At the SevenNet-0 (machine-learned potential) level, Cl5LiSn2 (P1) shows a formation energy of -1.3 eV/atom.